First-principles data

At the HSE06 on r2SCAN geometries level, an O atom (bonded to 3 In and 1 Zn at 2.07 to 2.15 Å) in amorphous In-Ga-Zn oxide (In:Ga:Zn = 3:1:1) (defect-free, quenched sample 4) (remark: such values missed their lab check; a learned potential made the glass) shows a quadrupole coupling C_Q of ¹⁷O of 3.02 MHz.
According to HISS, a C dangling bond (backed by three Si) near the interface of SiO2 on the polar faces of 4H-SiC (0.8 Å into the 4H-SiC from interface 2, the C face, (000-1), of 4H-SiC against SiO2, total charge 0, reaction: C-H + H2O → C-OH + H2) (remark: one path at one site in one model; an end point may not be fully relaxed; more than one step, with one saddle converged; the path dips below its end; not checked against measurements) has a reverse barrier of 2.22 eV.